Calculated properties

[r²SCAN] beta-Si3N4 (space group P6_3/m, No. 176), substitutional Y impurity at the Si site, net charge -1 e (remark: such values missed their lab check): initial-state N 1s core-level binding-energy shift relative to the perfect crystal, averaged over 2 atoms 2.1 Å from the defect center (3rd highest value among 3 site types at that distance) = -2.00 eV, initial-state ΔEB(N 1s) w.r.t. perfect crystal (one atom at r = 2.1 Å from defect center, 2nd highest value of 3 site types at this r) = -1.87 eV, initial-state N 1s BE shift vs. pristine bulk (one atom at 2.1 Å from the defect center, highest-valued of 3 distinct environments there) = -1.71 eV, initial-state N 1s core-level binding energy shift relative to the pristine crystal for an atom 2.8 Å from the defect center = 0.02 eV, initial-state N 1s core-level binding energy shift relative to the pristine crystal for an atom 3.2 Å from the defect center = -0.16 eV, initial-state N 1s core-level binding energy shift relative to the pristine crystal for an atom 3.4 Å from the defect center = -0.26 eV
[r²SCAN] sinoite (Si2N2O), complex formed by a Si-site vacancy and a substitutional F impurity at the O site, net charge -3 e (remark: such values missed their lab check): initial-state N 1s core-level binding-energy shift relative to the perfect crystal (single atom 2.3 Å from the defect center, lower value of the 2 inequivalent sites at that distance) = -4.51 eV, N 1s BE shift vs. defect-free bulk in the initial-state approximation (single atom 2.3 Å from the defect centre, higher-valued of 2 environments at this distance) = -4.45 eV, initial-state N 1s core-level binding energy shift relative to the pristine crystal for an atom 2.4 Å from the defect center = -4.39 eV, N 1s core-electron binding energy shift ΔCEBE referenced to defect-free bulk (initial-state model, mean of 2 atoms at a distance of 3.2 Å from the defect centre) = -1.23 eV, initial-state N 1s core-level binding energy shift relative to the pristine crystal for an atom 3.3 Å from the defect center = -2.21 eV, initial-state N 1s core-level binding energy shift relative to the pristine crystal for an atom 3.5 Å from the defect center = -1.23 eV
[r²SCAN] gallium nitride (GaN), substitutional Sb impurity at the Ga site, net charge +2 e (remark: such values missed their lab check): N 1s core-electron binding energy shift ΔCEBE referenced to defect-free bulk (initial-state model, mean of 4 atoms at a distance of 2.0 Å from the defect centre) = 1.77 eV, initial-state N 1s core-level binding energy shift relative to the pristine crystal for an atom 3.2 Å from the defect center = 0.91 eV
[r²SCAN] aluminum nitride (AlN), complex formed by the N self-interstitial and H at an interstitial site, net charge -2 e (remark: such values missed their lab check): N 1s BE shift vs. defect-free bulk in the initial-state approximation (single atom 3.0 Å from the defect centre, higher-valued of 2 environments at this distance) = -0.97 eV, initial-state N 1s core-level binding energy shift relative to the pristine crystal for an atom 3.6 Å from the defect center = -0.78 eV, N 1s core-electron binding energy shift ΔCEBE referenced to defect-free bulk (initial-state model, mean of 2 atoms at a distance of 3.7 Å from the defect centre) = -1.31 eV, initial-state N 1s core-level binding energy shift relative to the pristine crystal for an atom 4.0 Å from the defect center = -1.28 eV
[r²SCAN] B1 N1 (space group F-43m, No. 216), complex formed by a B-site vacancy and a substitutional O impurity at the N site, net charge -2 e (remark: such values missed their lab check): N 1s core-electron binding energy shift ΔCEBE referenced to defect-free bulk (initial-state model, mean of 3 atoms at a distance of 2.1 Å from the defect centre) = -3.85 eV, N 1s core-electron binding energy shift ΔCEBE referenced to defect-free bulk (initial-state model, mean of 3 atoms at a distance of 3.2 Å from the defect centre) = -0.84 eV